Calculated properties

BaPbTeO$_{6}$ (space group P312), (10$\bar{1}$1) slab by r2SCAN (remark: may be polar) => surface energy 0.8 J/m2
Li$_{4}$Ti$_{5}$O$_{12}$ (space group C2/c) by r²SCAN+U => lattice thermal conductivity along a at 300 K by the Boltzmann equation in r2SCAN+U 3.55 W/(m K), lattice thermal conductivity along b at 300 K by the Boltzmann equation in r2SCAN+U 3.27 W/(m K), lattice thermal conductivity along c at 300 K by the Boltzmann equation in r2SCAN+U 2.52 W/(m K), lattice thermal conductivity in its best direction at 300 K by the Boltzmann equation in r2SCAN+U 3.63 W/(m K), free path beyond which half of the heat is carried at 300 K by the Boltzmann equation in r2SCAN+U 14.0 nm, mean lattice thermal conductivity with one isotope of each element at 300 K by the Boltzmann equation in r2SCAN+U 3.15 W/(m K)